Computed values

[r2SCAN] ordered BaZr0.5Ti0.5O3 (Fm-3m): constant-volume temperature coefficient of the bandgap at room temperature = -0.13 meV/K, explicit (electron-phonon) part of the zero-point shift of E_g = -392 meV, electron-phonon renormalization of the band gap at room temperature (fixed lattice) = -395 meV
[r2SCAN + SOC] YCuOSe (P4/nmm): intrinsic Seebeck coefficient at 900 K with DOS scattering = -947 μV K⁻¹
[r2SCAN and r2SCAN+rVV10] ZnInGaTe2Se2 (C2) (remark: signs depend on the cell's orientation): Pockels coefficient r12 = 5.17 pm/V, Pockels coefficient r61 = 4.84 pm/V, Pockels coefficient r43 = -4.36 pm/V, Pockels coefficient r32 = -3.16 pm/V, Pockels coefficient r22 = 0.87 pm/V, Pockels coefficient r41 = -0.12 pm/V
[HSE06 + SOC] BaWO4 (Cmcm), free holes: Seebeck coefficient α for a doping density of 1e+18/cm³ at 600 K = 839 μV K⁻¹, Seebeck coefficient α for a doping density of 1e+19/cm³ at 600 K = 641 μV K⁻¹, Seebeck coefficient α for a doping density of 1e+20/cm³ at 600 K = 443 μV K⁻¹, Seebeck coefficient α for a doping density of 1e+21/cm³ at 600 K = 249 μV K⁻¹
[r2SCAN] Na2TiOS2 (P2_1/c): vib. free energy (50 K) = 45 meV atom⁻¹, vib. free energy (100 K) = 42 meV atom⁻¹, vib. free energy (200 K) = 26 meV atom⁻¹, vib. free energy (298 K) = 1 meV atom⁻¹, vib. free energy (600 K) = -115 meV atom⁻¹, vib. free energy (1000 K) = -328 meV atom⁻¹
[r2SCAN] zeta-Ti4N3: electron-phonon coupling parameter λ_ep = 0.50, percentage of the electron-phonon coupling constant λ from the three lowest branches = 28 %, superconducting transition temperature = 2.7 K, anisotropic superconducting transition temperature = 3.1 K, critical temperature T_c estimated with McMillan's equation = 3.1 K, Allen–Dynes T_c = 3.2 K
[r2SCAN] Ba3HfSn2O9 (P-3m1): calculated E_g^dir (with SOC) = 3.62 eV
[r2SCAN and r2SCAN+rVV10] BaSc2Te4 (Pnma): static ε_r = 18.0